First-principles data

Compound	Symmetry	Theory	Remark	Highest zone-center phonon frequency [cm⁻¹]
Mo4 Nb1 W2	I4mm	DFT-PBEsol	without LO-TO splitting	263
Bi1 C2 In1 Nb4	P6̄m2	MACE-MPA-0 (machine-learned potential)	without LO-TO splitting	470